Calculated properties

formula, space group, case, functional, remark, result
diamond-cubic germanium, Fd-3m, "Cr interstitial, charge state +1, 5 unpaired electrons, free-carrier scattering neglected, defect concentration 1 × 10²⁰ cm⁻³", HSE06 (partly with r²SCAN force constants) + T-matrix and Boltzmann transport, the same calculation in r2SCAN missed its lab check on dopants that give free carriers; leaves out scattering by the defect's spin or reorientation, "kL (T = 300 K, boundary scattering length 20 nm) 7.07 W/m·K; kL (T = 300 K, boundary scattering length 100 nm) 13.9 W/m·K; kL (T = 300 K, boundary scattering length 1000 nm) 24.3 W/m·K"
indium gallium zinc oxide, R3m, "Co-on-Zn substitution, ordered cell, 1 × 10²⁰ defects per cm³, each with charge +1 and 4 unpaired electrons, no phonon scattering by free carriers", r²SCAN + T-matrix and Boltzmann transport, "this method missed its lab check on dopants that give free carriers; the defect's scattering is probably a little low; leaves out scattering by the defect's spin or reorientation; the change in the bonds probably reaches beyond the atoms calculated; the real, disordered material conducts heat much less well", κ_lat perpendicular to c at 300 K 25.2 W/m·K; lattice contribution to the thermal conductivity in the c direction at 300 K 16.6 W/m·K
cubic diamond (carbon), -, "substitutional Er, q = +1, no scattering by free electrons or holes", r²SCAN + T-matrix and Boltzmann transport, "this method missed its lab check on dopants that give free carriers; may not be converged in the phonon mesh; rough, as it's largely extrapolated to long waves; rough, as its electronic state depends on the k-points; its structure depends on the supercell's size", lattice thermal conductivity at 300 K for a defect concentration of 1 × 10²¹ cm⁻³ 54.3 W/m·K
4H-silicon carbide, -, "Re-on-C substitution, 4H, C(k) site, q = +3, off-center Re, no phonon-carrier scattering, n_def = 1×10²⁰ cm⁻³, orientational average", PBEsol (partly with r²SCAN force constants) + T-matrix and Boltzmann transport, "the same calculation in r2SCAN missed its lab check on dopants that give free carriers; the defect's scattering is probably a little low; from a small supercell, whose images affect the defect strongly", "kL (T = 300 K, boundary scattering length 20 nm) 19.5 W/m·K; kL (T = 300 K, boundary scattering length 100 nm) 33.5 W/m·K; kL (T = 300 K, boundary scattering length 1000 nm) 46.2 W/m·K"
tetragonal rutile stannic oxide, -, "Fe interstitial, q = +2, S = 4/2, without phonon–carrier scattering, orientational average", PBEsol (partly with r²SCAN force constants) + T-matrix and Boltzmann transport, the same calculation in r2SCAN missed its lab check on dopants that give free carriers; the defect's scattering is probably a little low; leaves out scattering by the defect's spin or reorientation, phonon thermal conductivity at 300 K and a defect density of 1 × 10¹⁷ cm⁻³ 38.3 W/m·K; lattice thermal conductivity (LTC) with 1 × 10^18 defects/cm^3 at T = 300 K 38.1 W/m·K; κL at 300 K with 1 × 10¹⁹ defects/cm³ 35.8 W/m·K; lattice heat conductivity for 1 × 10²⁰ defects per cubic centimetre at 300 K 25.0 W/m·K; lattice thermal conductivity at 300 K for a defect concentration of 1 × 10²¹ cm⁻³ 11.0 W/m·K
α-Ga2O3, R-3c, "Zn on Ga's site, charge +1, 2 unpaired electrons, no free-carrier scattering, 1e20 defects/cm³, averaged over directions", HSE06 (partly with r²SCAN force constants) + T-matrix and Boltzmann transport, the same calculation in r2SCAN missed its lab check on dopants that give free carriers; the defect's scattering is probably a little low; leaves out scattering by the defect's spin or reorientation; the change in the bonds probably reaches beyond the atoms calculated, lattice thermal conductivity κL at 300 K including only the force-constant perturbation of the defect 12.5 W/m·K
B4 zinc(II) oxide, -, "Ba-on-Zn substitution, neutral defect, directionally averaged", HSE06 (partly with r²SCAN force constants) + T-matrix and Boltzmann transport, the same calculation in r2SCAN missed its lab check; may not be converged in the phonon mesh, phonon thermal conductivity at 300 K and a defect density of 1 × 10¹⁷ cm⁻³ 54.0 W/m·K; lattice thermal conductivity (LTC) with 1 × 10^18 defects/cm^3 at T = 300 K 52.4 W/m·K; κL at 300 K with 1 × 10¹⁹ defects/cm³ 44.7 W/m·K; lattice heat conductivity for 1 × 10²⁰ defects per cubic centimetre at 300 K 28.1 W/m·K; lattice thermal conductivity at 300 K for a defect concentration of 1 × 10²¹ cm⁻³ 10.8 W/m·K
zinc-blende GaSb, F-43m, "Mn on Ga's site, charge -1, 5 unpaired electrons, no free-carrier scattering", PBEsol (partly with r²SCAN force constants) + T-matrix and Boltzmann transport, the same calculation in r2SCAN missed its lab check on dopants that give free carriers; the defect's scattering is probably a little low; leaves out scattering by the defect's spin or reorientation; the host's gap nearly or wholly closes in this functional, phonon thermal conductivity at 300 K and a defect density of 1 × 10¹⁷ cm⁻³ 29.9 W/m·K; lattice thermal conductivity (LTC) with 1 × 10^18 defects/cm^3 at T = 300 K 29.5 W/m·K; κL at 300 K with 1 × 10¹⁹ defects/cm³ 26.6 W/m·K; lattice heat conductivity for 1 × 10²⁰ defects per cubic centimetre at 300 K 17.2 W/m·K; lattice thermal conductivity at 300 K for a defect concentration of 1 × 10²¹ cm⁻³ 7.95 W/m·K